Simulation summary

MgAl₄ in P-1, (010) facet, 9.4 Å film by DFT (PBEsol) -> ⟨d_NN⟩ 2.751 Å, geometric slab thickness excluding atomic radii 8.300 Å, separation of the closest pair of atoms 2.709 Å